Q: What does r2SCAN give for SrCa$_{2}$CuF$_{8}$ (P-1) (temperature: 300 K)?
A: The phonon frequency below which 50% of the heat is carried is 60 cm^-1 and the phonon frequency below which 90% of the heat is carried is 241 cm^-1.

Q: What does r2SCAN give for Ac$_{3}$O$_{4}$I (P4/mmm) (temperature: 600 K)?
A: The phonon frequency below which 50% of the heat is carried is 59 cm^-1 and the phonon frequency below which 90% of the heat is carried is 315 cm^-1.

Q: What does r2SCAN give for stannite CuZn$_{2}$InS$_{4}$ (temperature: 300 K)?
A: The phonon frequency below which 50% of the heat is carried is 42 cm^-1 and the phonon frequency below which 90% of the heat is carried is 75 cm^-1.

Q: What does r2SCAN give for ZnPd$_{2}$PtO$_{6}$ (Cmmm) (temperature: 600 K)?
A: The phonon frequency below which 50% of the heat is carried is 68 cm^-1 and the phonon frequency below which 90% of the heat is carried is 329 cm^-1.

Q: What does r2SCAN+rVV10 give for MgPSeS$_{2}$ (C2/m) (temperature: 600 K)?
A: The phonon frequency below which 50% of the heat is carried is 47 cm^-1 and the phonon frequency below which 90% of the heat is carried is 94 cm^-1.

Q: What does r2SCAN give for BaMg$_{2}$FeH$_{8}$ (P-3m1) (temperature: 300 K)?
A: The phonon frequency below which 50% of the heat is carried is 70 cm^-1 and the phonon frequency below which 90% of the heat is carried is 217 cm^-1.

Task: estimate the r2SCAN result for Hg$_{2}$Sb$_{2}$O$_{7}$ pyrochlore (temperature: 300 K).
Answer: phonon frequency below which 50% of the heat is carried 45 cm^-1 and phonon frequency below which 90% of the heat is carried 188 cm^-1

Q: What does r2SCAN give for MgZnS$_{2}$ (Cm) (temperature: 600 K)?
A: The phonon frequency below which 50% of the heat is carried is 48 cm^-1 and the phonon frequency below which 90% of the heat is carried is 128 cm^-1.